CoIr2 (space group C2/m) by PBEsol+SOC => magnetic moment 0.58 μB/atom
CoFeB (space group Ima2) by r2SCAN meta-GGA => magnetic moment 1.23 μB/atom
CrCo5Al4 (space group P4/mmm), (110) surface, 4.0 Å film by DFT (PBEsol) => magnetic moment 0.07 μB/atom
NiF3 (11-20) surface (space group R-3), 4.8 Å film by r2SCAN meta-GGA => magnetic moment 0.25 μB/atom